Computed values

Compound; Symmetry; Case; Functional; Electronic density of states near the Fermi level (within about 0.4 eV) [states/eV per atom]
Al5Ge; Cmmm; neutral Al-on-Ge antisite, 36-atom cell; DFT (r2SCAN); 0.384
PtCu3; C2/m; neutral Cu vacancy (site 3 of 3), 32-atom cell; DFT-PBEsol; 0.368
CaMg6La; P-6m2; neutral Mg_La, 48 atoms per supercell; r²SCAN+SOC; 0.659
PtPd3In4; R-3m; -; DFT-PBEsol; 0.371
Y2PdAu3Ga4; P-4m2; neutral Ga vacancy (site 3 of 3), 30-atom cell; DFT-PBEsol; 0.471
Mg2Cd2S3Te; Cmmm; -; r²SCAN-L; 0.075
ZrCuGa; Pnma; -; DFT (LDA); 0.696
Mg3La3AuIn2; P31m; -; hybrid DFT (HSE06); 0.694